When NaTaW3O12 (No. 15) is calculated with HSE06, the volume per atom is 16 Å³ per atom. When Ni2Cu5Sn4Sb4 (No. 164) is calculated with r2SCAN, the volume per atom is 19 Å³ per atom. When Be3NbN3 (P-6m2) is calculated with r2SCAN, the theoretical band gap Eg is 1.6 eV. We ran r2SCAN on Co9Ru9InGaAl16 (No. 47) and found that its formation energy is -0.6 eV atom⁻¹. We ran r2SCAN on tungsten tetrafluoride (No. 71) and found that its electronic dielectric permittivity εel (r2SCAN meta-GGA) is 3.01. When CuIn5Te8 (No. 111) is calculated with r2SCAN+rVV10, the bulk modulus is 31 GPa. When YNi4Ge (No. 65) is calculated with r2SCAN, the ρ is 7.99 g cm⁻³, the energy relative to the most stable decomposition products is -23 meV atom⁻¹, the atomisation energy per atom is 4.91 eV atom⁻¹ and the DOS at the Fermi level is 0.65 per eV per atom. When Y5Ge4Se14 (No. 1) is calculated with r2SCAN+rVV10, the volume per atom is 24 Å³ per atom. When CaFe2P2 (No. 139) is calculated with PBEsol, the formation energy is -1.0 eV atom⁻¹. When Pd12ZnSb3 (No. 123) is calculated with r2SCAN, the magnetic moment per atom is 0.0 Bohr magnetons per atom. When D03 TbMg3 is calculated with r2SCAN, the bulk modulus is 43 GPa. When MgIn2Se4 (I-4) is calculated with HSE06, the theoretical min. direct gap is 2.30 eV and the theoretical fundamental gap including spin–orbit effects is 2.17 eV. We ran r2SCAN on K2PdC2 (No. 164) and found that its formation energy is -0.1 eV atom⁻¹. We ran r2SCAN on K2Nb6P3S6 (No. 189) and found that its volume per atom is 20 Å³ per atom. We ran r2SCAN on FeNi3Ge4 (Pm) and found that its largest atomic magnetic moment is 1.75 μB, its saturation magnetization is 0.00 T, its absolute DOS spin polarization at EF is 0.00 % and its magnetic energy difference ΔE = E_other − EFM (lowest-energy other order) is -5 meV per magnetic atom. We ran r2SCAN+rVV10 on Zn5SeS4 (I-4) and found that its formation energy is -0.9 eV atom⁻¹.